First-principles data

SiAsS3 [C2/m], holes by r2SCAN + spin-orbit coupling -> Seebeck coefficient at 900 K (doping 1e+18 per cm³) 737 μV/K, Seebeck coefficient at 900 K (doping 1e+19 per cm³) 538 μV/K, Seebeck coefficient at 900 K (doping 1e+20 per cm³) 340 μV/K, Seebeck coefficient at 900 K (doping 1e+21 per cm³) 147 μV/K